According to HSE06 hybrid DFT, CsHoCoSe3 in #63 (remark: 4f levels left out) has a theoretical E_g of 2.2 eV.
According to r2SCAN meta-GGA, a (100)-oriented ordered Mg0.5Zn0.5Cl2 surface in #110 has a γ_surf of 0.2 J/m^2.
According to r2SCAN meta-GGA, ZnAl2Zr7N11 in Cm has a mean atomic volume of 12 A^3/atom.
At the HSEsol level, BeGa2O4 in #122 shows a mean atomic volume of 10 A^3/atom.
At the r2SCAN meta-GGA level, AgPdAuO4 in Pmc21 shows a theoretical E_g of 0.0 eV.
According to r2SCAN meta-GGA, AcPtSb in #194 has a rigidity modulus of 33 GPa and a Young's modulus of 88 GPa.
At the r2SCAN+rVV10 level, Ag3Al5Se9 in #33 shows a D_calc of 4.66 g/cm³, a ΔE vs. competing phases of 15 meV per atom and a cohesion energy of 3.87 eV atom⁻¹.
According to r2SCAN+U, Mg2CrTi2O8 in P21/c has a formation energy of -2.9 eV atom⁻¹.